Within PBEsol+DMFT, neutral antisite Mo on the La sublattice in monoclinic La2MoO6 (P2_1/c, #14) (36-atom host supercell) is found to have a largest long-lived d-shell local moment in the paramagnetic state of 2.709 μ_B and a maximum short-time (τ = 0) d-shell moment of 2.908 μ_B.
A Ga-for-Fe substitution in L12 Ni3Fe (Pm-3m, #221) (1/8 substitution) was studied in PBEsol+DMFT, where its largest long-lived d-shell local moment in the paramagnetic state equals 2.570 μ_B and its maximum short-time (τ = 0) d-shell moment equals 2.784 μ_B.
A neutral O vacancy (4-fold site) in Ni3O4 (Cmmm) (28-atom cell) was studied in PBEsol+DMFT, where its largest long-lived d-shell local moment in the paramagnetic state equals 1.836 μ_B and its maximum short-time (τ = 0) d-shell moment equals 1.888 μ_B.
Neutral antisite Co on the Sc sublattice in cubic Sc2Co6B (Fm-3m, #225) (36-atom host supercell) was studied in PBEsol+DMFT, where its largest long-lived d-shell local moment in the paramagnetic state equals 0.780 μ_B and its maximum short-time (τ = 0) d-shell moment equals 1.632 μ_B.
Within PBEsol+DMFT, CoIr2Ni3GeSi5 (Pmm2) is found to have a largest long-lived d-shell local moment in the paramagnetic state of 0.353 μ_B, a maximum short-time (τ = 0) d-shell moment of 1.363 μ_B and a mass enhancement factor of 1.505.
An Al-for-Zn substitution in tetragonal ZnMn2Te4 (I4_1/amd, #141) (1/4 substitution) was studied in PBEsol+DMFT, where its largest long-lived d-shell local moment in the paramagnetic state equals 3.968 μ_B and its maximum short-time (τ = 0) d-shell moment equals 4.067 μ_B.
An Au-for-Ge substitution in Heusler MnCo2Ge (1/8 substitution) was studied in PBEsol+DMFT, where its largest long-lived d-shell local moment in the paramagnetic state equals 3.469 μ_B and its maximum short-time (τ = 0) d-shell moment equals 3.638 μ_B.
Within PBEsol+DMFT, a (10-10)-oriented surface of trigonal Ba2TiMnSe6 (P-3m1, #164) (18.0 Å thick layer) (remark: not the ground state) is found to have a largest long-lived d-shell local moment in the paramagnetic state of 2.968 μ_B and a maximum short-time (τ = 0) d-shell moment of 3.237 μ_B.
Within PBEsol+DMFT, La4Co3PdGe4N4 (I-42m) is found to have a largest long-lived d-shell local moment in the paramagnetic state of 0.170 μ_B, a maximum short-time (τ = 0) d-shell moment of 1.416 μ_B and a mass enhancement factor of 1.228.
Within PBEsol+DMFT, a Cd-for-Bi substitution in tetragonal FeBi2 (I4/mcm, #140) (1/16 substitution) is found to have a largest long-lived d-shell local moment in the paramagnetic state of 2.092 μ_B and a maximum short-time (τ = 0) d-shell moment of 2.454 μ_B.
A S-for-N substitution in cubic Cr3PtN (Pm-3m, #221) (1/8 substitution) was studied in PBEsol+DMFT, where its largest long-lived d-shell local moment in the paramagnetic state equals 1.135 μ_B and its maximum short-time (τ = 0) d-shell moment equals 2.349 μ_B.
A Pd-for-Pt substitution (site 3 of 4) in tetragonal WPt9In2 (P4/mmm, #123) (1/18 substitution) was studied in PBEsol+DMFT, where its largest long-lived d-shell local moment in the paramagnetic state equals 0.021 μ_B and its maximum short-time (τ = 0) d-shell moment equals 0.705 μ_B.
A Pt-for-Fe substitution in CsCl-type iron monoaluminide (12.5% Pt-doped) was studied in PBEsol+DMFT (remark: doubtful: the result may owe much to the strain of another method's geometry), where its largest long-lived d-shell local moment in the paramagnetic state equals 0.812 μ_B and its maximum short-time (τ = 0) d-shell moment equals 1.830 μ_B.
Within PBEsol+DMFT, a Pd-for-Cu substitution in stannite-type copper zinc tin selenide (1/8 substitution) is found to have a largest long-lived d-shell local moment in the paramagnetic state of 0.020 μ_B and a maximum short-time (τ = 0) d-shell moment of 0.445 μ_B.
A H-for-O substitution (site 2 of 3) in tetragonal Ti8CO4 (P-4m2, #115) (1/8 substitution) was studied in PBEsol+DMFT, where its largest long-lived d-shell local moment in the paramagnetic state equals 0.142 μ_B and its maximum short-time (τ = 0) d-shell moment equals 1.625 μ_B.
Ni2AuCu (P4mm) was studied in PBEsol+DMFT, where its largest long-lived d-shell local moment in the paramagnetic state equals 0.358 μ_B and its maximum short-time (τ = 0) d-shell moment equals 1.022 μ_B.